DFT results

interstitial C at the Σ5 (310)[001] symmetric tilt grain boundary in fluorite CoSi2, GB solute coverage = 1.12 atoms nm⁻² by RPBE (remark: not checked against measurements; a lower structure may exist) => segregation energy from the same sort of site in bulk CoSi2 (negative if bound) (most stable site) -1.21 eV